DFT results

Hf3HgB5 [P-3m1, #164] / r²SCAN / density 12.40 g/cm³ / energy above competing phases 3 meV/atom / cohesive energy 6.51 eV/atom / states at Fermi level 0.10 per eV per atom
Hf3GeO8 [P-1, #2] / r²SCAN / density 9.23 g/cm³ / energy above competing phases 75 meV/atom / cohesive energy 7.05 eV/atom
TiPt2Zn [I4/mmm] / r²SCAN / density 14.26 g/cm³ / energy above competing phases -61 meV/atom / cohesive energy 5.29 eV/atom / states at Fermi level 0.15 per eV per atom
Mg4InGa7Te16 [P1, #1] / r²SCAN / density 4.93 g/cm³ / energy above competing phases 11 meV/atom / cohesive energy 2.93 eV/atom
Na7Li [P4/nmm, #129] / r²SCAN / density 0.98 g/cm³ / energy above competing phases 6 meV/atom / cohesive energy 1.13 eV/atom / states at Fermi level 0.44 per eV per atom
Zr2Co [I4/mcm] / r²SCAN / density 7.18 g/cm³ / energy above competing phases 49 meV/atom / cohesive energy 5.52 eV/atom / states at Fermi level 0.84 per eV per atom
Nb5MoSb2 [P4_2/nnm, #134] / r²SCAN / density 9.25 g/cm³ / energy above competing phases -3 meV/atom / cohesive energy 5.66 eV/atom / states at Fermi level 0.35 per eV per atom
Ca2NF [Pnma, #62] / revTPSS / density 3.05 g/cm³